Simulation summary

gas-phase protolysis Ru(CH3)Cp(CO)2 + CH3CH2OH → Ru(CH3CH2O)Cp(CO)2 + CH4 by ωB97X-D3(BJ) -> internuclear separation of the reacting Ru–C bond in the first reactant 2.12 Å, Mayer's bond order for the reacting ruthenium-carbon bond in the first-listed reactant 0.94, Hirshfeld atomic charge on ruthenium in reactant 1 0.33 e, bond distance d(H–O) (reactant 2, reacting bond) 0.96 Å, Mayer's bond order for the reacting hydrogen-oxygen bond in the second-listed reactant 0.98